DFT results

Mg<sub>3</sub>AuAl<sub>3</sub>Si<sub>2</sub> (P-62m, no. 189) by PET-OMat-S (machine-learned potential) -> shear modulus (Hill average) 38.29 GPa, Young's modulus (Hill average) 98.80 GPa, elastic constant C11 134.3 GPa, elastic constant C12 56.40 GPa, elastic constant C13 48.01 GPa, elastic constant C33 133.2 GPa